crystal  space group  case  theory  remark  substitution energy [eV]
Zn3Al  P4/mmm  copper atom occupying a zinc lattice site (next to 4 Al and 8 Zn), 1-in-24 replacement  r2SCAN meta-GGA  doubtful  -0.3
La2Ni3Ga2  P2_1/m  indium atom occupying a gallium lattice site, 1-in-8 replacement  MACE-MPA-0 (machine-learned potential)  -  0.6
antimony telluride  Fdd2  tin atom occupying an antimony lattice site, 1-in-12 replacement  SevenNet-l3i5 (machine-learned potential)  -  -0.3
HfRuRhIn  F-43m  Ga substituting for In, 1 in 8  DFT (PBEsol)  -  -0.5
Heusler TiCo2Al  -  iron atom occupying a cobalt lattice site, 1-in-16 replacement  r2SCAN meta-GGA  doubtful: it includes the strain energy of another functional's geometry  0.6
Pd2Si  P31m  Sn substituting for Si (site 2 of 2), 1 in 9  HSE06 hybrid DFT  -  0.4
tantalum carbosulfide  -  vanadium atom occupying a tantalum lattice site in a sheet, 1-in-14 replacement  PET-OMAD-S (machine-learned potential)  -  0.6
ZrNi2Ge3  I4/mmm  silicon atom occupying a germanium lattice site (7-fold site), 1-in-12 replacement  DFT-LDA  doubtful: it includes the strain energy of another functional's geometry  -0.4
Zr2TiGeO8  P2  Sb substituting for Ge, 1 in 4  HSE06 hybrid DFT  doubtful: two programs disagree under PBEsol  1.9
alpha-magnesium silver antimonide  -  gold atom occupying a silver lattice site (9-fold site), 1-in-8 replacement  AM05  doubtful: it includes the strain energy of another functional's geometry  -0.4
PbCd3Se3Te  Pmm2  iodine atom occupying a tellurium lattice site, 1-in-4 replacement  HSE06 hybrid DFT  -  1.1
Y2ScIn3Se6  C2/m  gadolinium atom occupying an yttrium lattice site, 1-in-6 replacement  DFT (PBEsol)  -  0.0
β-gallium(III) selenide  -  iodine atom occupying a selenium lattice site (site 2 of 3), 1-in-30 replacement  HSE06 hybrid DFT  doubtful: it includes the strain energy of another functional's geometry  2.2
LiLuS2  R-3m  phosphorus atom occupying a sulfur lattice site, 1-in-14 replacement  r2SCAN meta-GGA  -  3.4
TiRhCu2  I4/mmm  hafnium atom occupying a titanium lattice site, 1-in-9 replacement  optB88-vdW  doubtful: it includes the strain energy of another functional's geometry  -0.2
Ca2La2Ru  P2/m  iridium atom occupying a ruthenium lattice site, 1-in-6 replacement  DFT (PBEsol)  -  -0.9